Calculations on Pt<sub>4</sub>Si (P4/nmm, tetragonal) with r²SCAN yield a volume of 15.4 Å³ per atom.

Calculations on ScPt<sub>2</sub>Si (Cmcm, orthorhombic) with r²SCAN yield a bulk modulus of 189 GPa.

With HSE, we obtain for Cs2AgLuBr6 (Fm-3m) a calculated band gap of 4.38 eV.

With r2SCAN+rVV10, we obtain for rubidium lead triiodide (Cmcm, orthorhombic) a magnetic moment of 0.00 μB per atom.

With HSE, we obtain for KSbSe<sub>2</sub> (R-3m, rhombohedral) a calculated least direct gap of 1.67 eV.

Calculations on SrZnAl<sub>3</sub> (I4mm, tetragonal) with PBEsol with the coupling to phonons yield a Sommerfeld coefficient γ of 3.90 mJ/(mol K²).

Calculations on actinium dihydride (Fm-3m, cubic) with r²SCAN yield a volume of 17.3 Å³ per atom.

With r2SCAN+rVV10, we obtain for Li2TiF6 (P42/mnm) a shear modulus of 34 GPa and a Young's modulus of 85 GPa.

Calculations on Sr<sub>2</sub>TaN<sub>3</sub> (C2/c, monoclinic) with r2SCAN+rVV10 yield a density of 6.29 g/cm³, an energy above competing phases of -141 meV/atom and a cohesive energy of 5.84 eV/atom.

With HSE, we obtain for KTlSe<sub>2</sub> (R-3m, rhombohedral) a calculated least direct gap of 1.01 eV.

With GGA-PBEsol, we obtain for K2SiF6 (P-3m1) a formation energy of -3.18 eV per atom. When K2SiF6 (Fm-3m) is measured, the formation enthalpy is -2956 kJ/mol (298 K).

With HSE, we obtain for Ca<sub>2</sub>BiBr (R-3m, rhombohedral) a calculated band gap of 1.08 eV.

With GGA-PBEsol, we obtain for L21 Pd<sub>2</sub>HfAl a rise of pressure for each kelvin at fixed volume and 300 K by PBEsol of 6.40 MPa/K.

Calculations on titanium tin carbide MAX phase (P6<sub>3</sub>/mmc, hexagonal) with r²SCAN yield a density of 6.32 g/cm³, an energy above competing phases of -40 meV/atom, a cohesive energy of 5.86 eV/atom and a states at Fermi level of 0.43 per eV per atom. Experiment gives Ti2SnC (P63/mmc) a density of 6.36 g/cm³.

With GGA-PBE, we obtain for ZrAl (P4/mmm) a volume of 19.3 Å³ per atom.

Calculations on Li<sub>2</sub>MgSiS<sub>4</sub> (Pmn2<sub>1</sub>, orthorhombic) with r²SCAN yield a bulk modulus of 45 GPa.